Simulation summary

Task: estimate the DFT-r2SCAN result for the P_{Ge} defect (6-fold site) in aluminum germanide (Al6Ge5) (R-3c) (on 1 of 30 sublattice sites).
Answer: lattice parameter a 11.44 angstrom, lattice parameter c 11.66 angstrom, average distance from the impurity site to the 6 nearest atoms 2.579 angstrom and per-atom volume change ΔV/V0 -0.385 %

Task: estimate the DFT-r2SCAN result for HfNbTi2O8 (Immm).
Answer: lattice parameter a 6.160 angstrom, length of lattice vector b 6.636 angstrom and lattice parameter c 6.673 angstrom

Q: What does r2SCAN+rVV10 give for P substituting for In in Bi2Te3-type In2Te3 (R-3m) (1 in 14)?
A: The lattice parameter a is 4.245 angstrom, the lattice parameter c is 30.70 angstrom, the average distance from the impurity site to the 6 nearest atoms is 3.044 angstrom and the per-atom volume change ΔV/V0 is 3.597 %.

Task: estimate the DFT-r2SCAN result for a vanadium-on-zirconium substitution (site 1 of 2) in zirconium cobalt boride (ZrCo3B2) (R-3m) (on 1 of 6 sublattice sites).
Answer: lattice parameter a 8.330 angstrom, lattice parameter c 8.889 angstrom, average distance from the impurity site to the 20 nearest atoms 2.868 angstrom and per-atom volume change ΔV/V0 -1.506 %

Task: estimate the DFT-r2SCAN result for the As_{O} defect (site 2 of 6) in scandium zirconium oxide (Sc3ZrO6) (P2_1/m) (on 1 of 24 sublattice sites).
Answer: lattice parameter a 8.905 angstrom, length of lattice vector b 3.176 angstrom, lattice parameter c 8.680 angstrom, average distance from the impurity site to the 4 nearest atoms 2.505 angstrom and per-atom volume change ΔV/V0 5.343 %

Q: What does DFT-r2SCAN give for Ti substituting for Hf (site 2 of 2) in Hf2Ta3VC6 (P3m1) (1 in 8)?
A: The lattice parameter a is 3.165 angstrom, the lattice parameter c is 15.35 angstrom, the average distance from the impurity site to the 6 nearest atoms is 2.219 angstrom and the per-atom volume change ΔV/V0 is -0.688 %.

Q: What does DFT-HSE06 give for cadmium zinc sulfide (Cd3Zn2S5) (Imm2)?
A: The lattice parameter a is 4.010 angstrom, the length of lattice vector b is 20.12 angstrom, the lattice parameter c is 5.733 angstrom, the D_calc is 4.512 g/cc, the average nearest-neighbor distance is 2.413 angstrom and the minimum distance between any two atoms is 2.351 angstrom.

Task: estimate the r2SCAN+D3(BJ) result for the Au_{Ga} defect in h-GaTe (on 1 of 16 sublattice sites).
Answer: lattice parameter a 4.108 angstrom, lattice parameter c 16.63 angstrom, average distance from the impurity site to the 4 nearest atoms 2.602 angstrom and per-atom volume change ΔV/V0 -0.339 %

Q: What does DFT-r2SCAN give for Ni4La2GeSi3 (P-4m2)?
A: The lattice parameter a is 4.107 angstrom and the lattice parameter c is 9.680 angstrom.

Task: estimate the DFT-r2SCAN result for Pd15CuIn4 intermetallic (P4/mmm).
Answer: lattice parameter a 3.990 angstrom and lattice parameter c 19.61 angstrom

Q: What does DFT-HSE06 give for calcium bismuth oxide (CaBi2O4) (C2/m)?
A: The lattice parameter a is 11.32 angstrom, the length of lattice vector b is 3.510 angstrom, the lattice parameter c is 6.678 angstrom, the D_calc is 7.071 g/cc, the average nearest-neighbor distance is 2.172 angstrom and the angle β between the conventional lattice vectors a and c is 112.5 degrees.

Task: estimate the DFT-HSE06 result for NaBaHgBi intermetallic (F-43m).
Answer: lattice parameter a 8.160 angstrom, D_calc 6.966 g/cc, average nearest-neighbor distance 3.534 angstrom and minimum distance between any two atoms 3.534 angstrom

Q: What does DFT-r2SCAN give for the Se_{S} defect (next to 3 Cu and 1 Ge) in Cu2GeS3 (Imm2) (on 1 of 15 sublattice sites)?
A: The lattice parameter a is 3.763 angstrom, the length of lattice vector b is 11.15 angstrom, the lattice parameter c is 5.294 angstrom, the average distance from the impurity site to the 4 nearest atoms is 2.383 angstrom and the per-atom volume change ΔV/V0 is 1.129 %.

Q: What does DFT-r2SCAN give for the W_{Nb} defect (next to 3 S and 3 Se) in Nb2Li2Se3S (P3m1) (on 1 of 8 sublattice sites)?
A: The lattice parameter a is 3.475 angstrom, the lattice parameter c is 13.44 angstrom, the average distance from the impurity site to the 6 nearest atoms is 2.532 angstrom and the per-atom volume change ΔV/V0 is -0.282 %.

Q: What does DFT-PBEsol give for Pb3Sn2HgTe6 (P-1)?
A: The lattice parameter a is 4.460 angstrom, the length of lattice vector b is 8.912 angstrom and the lattice parameter c is 10.03 angstrom.

Q: What does DFT-r2SCAN give for the Ta_{Hf} defect (site 1 of 3) in hafnium tin oxide (Hf3SnO8) (P2) (on 1 of 6 sublattice sites)?
A: The lattice parameter a is 4.875 angstrom, the length of lattice vector b is 5.748 angstrom, the lattice parameter c is 5.243 angstrom, the average distance from the impurity site to the 6 nearest atoms is 2.014 angstrom and the per-atom volume change ΔV/V0 is 0.701 %.

Q: What does DFT-r2SCAN give for La5Ag4 intermetallic (C2/m)?
A: The lattice parameter a is 11.98 angstrom, the length of lattice vector b is 4.089 angstrom, the lattice parameter c is 11.69 angstrom, the D_calc is 6.910 g/cc, the average nearest-neighbor distance is 3.056 angstrom and the angle β between the conventional lattice vectors a and c is 109.2 degrees.

Q: What does DFT-r2SCAN give for the La_{Y} defect (8-fold site) in Y5Ge3O (P6_3/mcm) (on 1 of 20 sublattice sites)?
A: The lattice parameter a is 8.464 angstrom, the lattice parameter c is 6.307 angstrom, the average distance from the impurity site to the 8 nearest atoms is 3.120 angstrom and the per-atom volume change ΔV/V0 is 1.082 %.

Q: What does DFT-r2SCAN give for the Li_{Si} defect in yttrium silicide (YSi2) (P6/mmm) (x_Li = 2.78%)?
A: The lattice parameter a is 4.085 angstrom, the lattice parameter c is 3.969 angstrom and the per-atom volume change ΔV/V0 is -0.048 %.

Q: What does DFT-r2SCAN give for Ga4In4N7As (Pm)?
A: The lattice parameter a is 6.016 angstrom, the length of lattice vector b is 3.398 angstrom, the lattice parameter c is 11.44 angstrom and the angle β between the conventional lattice vectors a and c is 90.34 degrees.

Q: What does DFT-r2SCAN give for P substituting for O in rock-salt BaO (Fm-3m) (1 in 16)?
A: The lattice parameter a is 5.615 angstrom, the average distance from the impurity site to the 6 nearest atoms is 3.014 angstrom and the per-atom volume change ΔV/V0 is 3.909 %.

Q: What does DFT-r2SCAN give for the Ru_{Ga} defect in chalcopyrite GaCuTe2 (on 1 of 10 sublattice sites)?
A: The lattice parameter a is 6.019 angstrom, the lattice parameter c is 12.00 angstrom, the average distance from the impurity site to the 4 nearest atoms is 2.563 angstrom and the per-atom volume change ΔV/V0 is -0.612 %.

Task: estimate the DFT-r2SCAN result for Cd substituting for Zn (site 3 of 6) in BeZn6S4Te3 (Cm) (1 in 12).
Answer: lattice parameter a 28.59 angstrom, length of lattice vector b 4.018 angstrom, lattice parameter c 5.640 angstrom, average distance from the impurity site to the 4 nearest atoms 2.646 angstrom and per-atom volume change ΔV/V0 1.737 %

Q: What does DFT-PBEsol give for O substituting for As in chalcopyrite CdSnAs2 (I-42d) (6.25% O)?
A: The lattice parameter a is 6.070 angstrom, the lattice parameter c is 11.77 angstrom, the average distance from the impurity site to the 4 nearest atoms is 2.300 angstrom and the per-atom volume change ΔV/V0 is -2.975 %.

Task: estimate the DFT-r2SCAN result for the Ni_{Fe} defect (site 2 of 2) in Fe2CoPt3 intermetallic (P4/mmm) (x_Ni = 25%).
Answer: lattice parameter a 2.702 angstrom, lattice parameter c 22.34 angstrom, average distance from the impurity site to the 12 nearest atoms 2.659 angstrom and per-atom volume change ΔV/V0 -0.863 %

Task: estimate the DFT-r2SCAN result for the W_{Nb} defect in titanium tantalum niobium carbide (Ti3Ta4NbC4) (P3m1) (on 1 of 4 sublattice sites).
Answer: lattice parameter a 3.087 angstrom, lattice parameter c 19.68 angstrom, average distance from the impurity site to the 3 nearest atoms 2.138 angstrom and per-atom volume change ΔV/V0 -0.506 %

Q: What does DFT-HSE06 give for S substituting for Se (4-fold site) in BaSe3 (Cmcm) (8.33% S)?
A: The lattice parameter a is 8.474 angstrom, the length of lattice vector b is 10.87 angstrom, the lattice parameter c is 5.969 angstrom, the average distance from the impurity site to the 2 nearest atoms is 2.225 angstrom and the per-atom volume change ΔV/V0 is -0.332 %.

Q: What does DFT-r2SCAN give for titanium nickel germanide (TiNiGe) (P31m)?
A: The lattice parameter a is 6.207 angstrom and the lattice parameter c is 3.695 angstrom.

Q: What does DFT-r2SCAN give for tin germanide (SnGe) (Cm)?
A: The lattice parameter a is 14.36 angstrom, the length of lattice vector b is 4.325 angstrom and the lattice parameter c is 6.140 angstrom.

Q: What does DFT-r2SCAN give for Ba3Sr intermetallic (Cmcm)?
A: The lattice parameter a is 9.993 angstrom, the length of lattice vector b is 14.12 angstrom, the lattice parameter c is 7.090 angstrom, the D_calc is 3.317 g/cc, the average nearest-neighbor distance is 4.309 angstrom and the minimum distance between any two atoms is 4.307 angstrom.

Task: estimate the DFT-r2SCAN result for La3N2S (P-3m1).
Answer: lattice parameter a 3.832 angstrom and lattice parameter c 9.791 angstrom

Q: What does DFT-r2SCAN give for the As_{Si} defect in Cu5Si2S7 (P1) (on 1 of 4 sublattice sites)?
A: The lattice parameter a is 5.264 angstrom, the length of lattice vector b is 6.353 angstrom, the lattice parameter c is 8.228 angstrom, the average distance from the impurity site to the 4 nearest atoms is 2.306 angstrom and the per-atom volume change ΔV/V0 is 1.446 %.